Calculated properties

rutile SnO2 (P42/mnm), Cd on Sn's site, charge 0, spin 1, about D2h symmetry, nucleus: Sn with 6 O at 2.06 Å, 7.07 Å from the atom with the most spin, mean of 2 alike
functional: r2SCAN on HSE06 geometries
remark: the isotropic part lacks core polarization
isotropic ¹¹⁹Sn hyperfine coupling constant A_iso: 20.2 MHz
axial component b of the tin-119 hyperfine tensor (A∥ = A_iso + 2b): -1.83 MHz